Sc₂VCo₅B₂ (space group P4/mbm, no. 127) was studied in r2SCAN, where its energy of formation equals -0.40 eV/atom.
Tl2ReBr6 (space group P-1) was studied in r2SCAN+rVV10 shifted to the HSE06 gap, where its refractive index at 589 nm (at 3° from a) equals 2.37, its refractive index at 589 nm (at 59° from c) equals 2.41 and its refractive index at 589 nm (at 29° from b) equals 2.45.
Ra₂YPuO₆ (space group Fm3̄m, no. 225) was studied in r2SCAN+U, where its field gradient Vzz (Ra) equals 0.005 ×10²¹ V/m², its field gradient's asymmetry (Ra) equals 0.00, its field gradient Vzz (Y) equals 0.00 ×10²¹ V/m², its field gradient Vzz (O) equals 1.12 ×10²¹ V/m², its field gradient's asymmetry (O) equals 0.00 and its quadrupole coupling size (O) equals 0.696 MHz.
Within r2SCAN+rVV10, Ba₃Ni (space group Cmcm, no. 63) is found to have an energy of formation of 0.11 eV/atom.
Within r2SCAN, BaCuO₂ (space group Cmcm, no. 63) is found to have a hole mass (along c) of 6.2 m_e and a hole mass (along a) of 12 m_e.
Within r2SCAN+rVV10, In(TeO₃)Cl (space group P2₁/c, no. 14) is found to have an elastic constant (C11) of 59.3 GPa, an elastic constant (C12) of 6.4 GPa, an elastic constant (C13) of 28.4 GPa, an elastic constant (C22) of 144 GPa, an elastic constant (C23) of 22.8 GPa and an elastic constant (C33) of 141 GPa.
Within r2SCAN, PuSi₂ (space group P6/mmm, no. 191) is found to have a shear modulus of 66.2 GPa, a Young's modulus of 163 GPa, a Poisson ratio of 0.23, a density of 8.85 g/cm³, a hydrostatic bulk modulus of 98.2 GPa and a universal anisotropy index of 0.51. Experimentally, it has a density of 9.18 g/cm³ (β, hexagonal β-USi2 type, X-ray density).
NaMnTiS₄ (space group P2/m, no. 10) was studied in r2SCAN, where its plasma frequency equals 1.27 eV, its rms Fermi velocity equals 2.80 ×10⁵ m/s, its resistivity times mean free path equals 92.3 ×10⁻¹⁶ Ω m², its lowest plasma frequency equals 0.30 eV, its highest plasma frequency equals 1.82 eV and its resistivity times mean free path along best axis equals 47.9 ×10⁻¹⁶ Ω m².
Within r2SCAN, Sc₂ZrInN (space group P4/mmm, no. 123) is found to have an energy of formation of -1.17 eV/atom.
Within r2SCAN, Ti₆AuZn (space group Pm3̄, no. 200) (remark: metallic, and in good metals electrons carry most of the heat) is found to have a bulk over shear modulus of 1.89, a longitudinal sound speed of 5.61 km/s, a transverse sound speed of 3.13 km/s, a mean sound speed of 3.48 km/s, a Debye temperature of 409 K and a minimum lattice thermal conductivity of 1.0 W/(m K).
LiPaZrSe₄ (space group Imma, no. 74) was studied in r2SCAN+rVV10, where its mean Bader basin volume (Li) equals 3.9 Å³, its mean Bader basin volume (Pa) equals 21.2 Å³, its mean Bader basin volume (Zr) equals 14.6 Å³ and its mean Bader basin volume (Se) equals 35.5 Å³.
MnTa2NbS8 (space group Pmm2) was studied in r2SCAN+rVV10, where its field gradient Vzz (Mn) equals -3.08 ×10²¹ V/m², its field gradient's asymmetry (Mn) equals 0.04, its quadrupole coupling size (Mn) equals 24.6 MHz, its highest NQR line (Mn) equals 7.36 MHz, its field gradient Vzz (Nb) equals -7.71 ×10²¹ V/m² and its field gradient's asymmetry (Nb) equals 0.69.
Within r2SCAN, NaLi(NO3)2 (space group C2/c) is found to have an energy above hull of 30 meV/atom, a cohesive energy of 3.91 eV/atom and a density of 2.28 g/cm³.
Mn2F7 (space group C2/m) was studied in HSE06, where its sizes of the largest moments within atomic spheres (Mn) equals 3.32 μB.
VPdPt (space group Cmcm) was studied in r2SCAN, where its quadrupole coupling size (Pd) equals 67.2 MHz and its highest NQR line (Pd) equals 20.1 MHz.
Tl₄InCl₅ (space group I4, no. 79) was studied in HSE06, where its calculated band gap equals 2.83 eV.
MgZrPd6 (space group P4/mmm) was studied in r2SCAN, where its wavelength (dip in reflectance) equals 410 nm and its reflectance (dip in reflectance) equals 55 %.
Within r2SCAN, Pd₅AgBi₂ (space group I4/mmm, no. 139) is found to have an electrons per atom (filled shells, Pd 4d) of 9.4, a band centre from the Fermi level (filled shells, Pd 4d) of -2.51 eV, an electrons per atom (filled shells, Ag 4d) of 9.8, a band centre from the Fermi level (filled shells, Ag 4d) of -4.43 eV, an electrons per atom (filled shells, Bi 6s) of 1.8 and a band centre from the Fermi level (filled shells, Bi 6s) of -10.87 eV.
Ra₂GeF₈ (space group C2/m, no. 12) was studied in r2SCAN, where its mean Bader basin volume (Ra) equals 27.9 Å³, its mean Bader basin volume (Ge) equals 5.4 Å³ and its mean Bader basin volume (F) equals 14.8 Å³.
La2NiPd3Ga4 (space group P-4m2) was studied in r2SCAN, where its mean Bader charge (La) equals 1.59 e, its mean Bader charge (Ni) equals -0.50 e, its mean Bader charge (Pd) equals -1.02 e and its mean Bader charge (Ga) equals 0.09 e.
Within r2SCAN+rVV10, La₇GaBi₂N₂ (space group I4/mmm, no. 139) is found to have a permittivity at 633 nm (ε1) of 0.81 and a permittivity at 633 nm (ε2) of 10.
Within r2SCAN, Mo₂Pd₄Pt₃ (space group P1̄, no. 2) is found to have an interband ε2 (0.5 eV) of 120, an interband ε2 (0.75 eV) of 87, an interband ε2 (1 eV) of 73, an interband ε2 (1.25 eV) of 61, an interband ε2 (1.5 eV) of 52 and an interband ε2 (2 eV) of 43.
K2SnAs2O6 (space group P-3m1) was studied in r2SCAN, where its volume equals 15.7 Å³/atom.
CrRh₉Ir₂ (space group P4/mmm, no. 123) was studied in r2SCAN, where its site moments (Cr) equals 2.69 μB and its site moments (Ir) equals -0.09 μB.
Within r2SCAN, Sc6MnIr5 (space group Cmmm) is found to have a resistivity times mean free path along worst axis of 28.1 ×10⁻¹⁶ Ω m² and a spin polarisation of current of 59 %.
Within r2SCAN, NbNiRhPt (space group I-4m2) is found to have a field gradient Vzz (Nb) of -4.02 ×10²¹ V/m², a field gradient's asymmetry (Nb) of 0.00, a quadrupole coupling size (Nb) of 31.1 MHz, a highest NQR line (Nb) of 5.18 MHz, a field gradient Vzz (Ni) of -4.90 ×10²¹ V/m² and a field gradient's asymmetry (Ni) of 0.00.
Within r2SCAN+rVV10, C₁₂H₁₆N₂O₄ (space group P1̄, no. 2) is found to have an energy above hull of 249 meV/atom, a cohesive energy of 4.67 eV/atom and a density of 1.45 g/cm³.
Within r2SCAN, triple perovskite LiBa₃Os₂O₉ is found to have a magnetisation of 0.17 T and a spin polarisation at Fermi level of 100 %.
Within r2SCAN+rVV10, C₈H₁₂CuN₄O₆V₂ (space group P2₁/c, no. 14) is found to have an other spins edge below the valence band top of 0.15 eV and an other spins edge above the conduction band bottom of 0.18 eV.
SeF (space group P1) was studied in r2SCAN+rVV10, where its mean Bader basin volume (Se) equals 26.6 Å³ and its mean Bader basin volume (F) equals 16.1 Å³.
CaCrRuP₂ (space group I4̄m2, no. 119) was studied in r2SCAN, where its volume equals 16.0 Å³/atom.
Within r2SCAN, Ra₂Mg(BO₃)₂ (space group R3̄m, no. 166) is found to have an energy of formation of -2.93 eV/atom.